DFT results

Formula & Space group & System & Functional & Remark & Result \\
\hline
C15 HfNi₂ & - & - & DFT (r2SCAN) & - & magnetic moment 0.00 μB per atom \\
ilmenite-type ZnGeO3 & R-3 & temperature: 300 & hybrid DFT (HSE06) & - & lattice thermal conductivity along c at 300 K by the Boltzmann equation in HSE06 6.43 W/(m K) \\
CrSi2-type HfSn₂ & - & - & DFT (r2SCAN) & - & formation energy -0.27 eV per atom \\
oxyvanite (V₃O₅) & - & - & DFT (r2SCAN) & - & contrast of the reflectance between polarisations at 633 nm 18 points; mean ε2 of the transitions between bands from 800 to 2500 nm 15.4; mean absorption of a small sphere in water from 700 to 1350 nm 17.4 μm² per μm³; mean absorption of a small sphere in water from 400 to 700 nm 12.0 μm² per μm³ \\
Sc₂ZrAg intermetallic & Fm-3m & - & DFT (r2SCAN) & - & calculated band gap 0.00 eV \\
LaAuO2 & P63/mmc & - & hybrid DFT (HSE06) & - & electronic permittivity 4.38; lowest optical vibration at Γ 25 cm⁻¹; highest vibration at Γ, with the longitudinal shift 660 cm⁻¹ \\
c-Na₃PSe₄ & - & - & the Bethe-Salpeter equation for an X-ray absorption spectrum (on r2SCAN's bands) & - & cross-section at the first peak of the P K edge by the Bethe-Salpeter equation 1.11 Mb \\
shandite Co₃Sn₂S₂ & - & - & DFT (r2SCAN) & - & formation energy -0.29 eV per atom \\
Mg8ZnN6 & P63/mcm & - & strained cells' levels (r2SCAN, without spin-orbit coupling) & - & holes' deformation potential 2.5 eV \\
lead palladium oxide (PbPd₂O₄) & I4₁/a & - & r2SCAN, with independent particles & - & film's extinction coefficient k at 193 nm 1.38; film's refractive index n at 193 nm 1.76; thickness for an optical density of 3 at 193 nm 78 nm \\
ordered In₀.₇₅Ga₀.₂₅Bi & P-43m & (110) surface plane & r2SCAN+rVV10 & - & surface energy 0.46 J/m² \\
cubic LaAlO₃ & - & - & r2SCANh & without LO-TO splitting & highest zone-center phonon 671 cm⁻¹ \\
LiRuIn₂ intermetallic & Fm-3m & - & DFT (r2SCAN) & - & plasma energy in r2SCAN 6.08 eV; resistivity at 300 K of a square wire 8 nm wide in r2SCAN 25.4 μΩ cm; phonon-limited resistivity at 77 K by Ziman's formula in r2SCAN 2.20 μΩ cm; Drude lifetime of the electrons at 300 K 11.54 fs; rise of the phonon-limited resistivity with temperature at 300 K in r2SCAN 0.352 % per K; ratio of the highest to the lowest resistivity by direction in r2SCAN 1.00 \\
hafnium palladium carbide (Hf₃PdC) & Cmcm & (010) surface plane & DFT (r2SCAN) & - & surface energy 2.03 J/m² \\
huntite-type HoAl₃(BO₃)₄ & - & - & hybrid DFT (HSE06) & 4f levels left out & calculated least direct gap 7.61 eV; calculated band gap with spin-orbit coupling 7.52 eV \\
LiPd₆In₈ intermetallic & Pm-3m & - & DFT (r2SCAN) & - & formation energy -0.50 eV per atom \\